First-principles data

According to optB86b-vdW on r2SCAN geometries, diffusion of interstitial tantalum in cubic ZrC (space group Fm-3m) (remark: not checked against measurements) has a migration barrier (in all three dimensions) of 1.61 eV and a solution energy at the highest saddle (against bulk Ta) of 10.15 eV.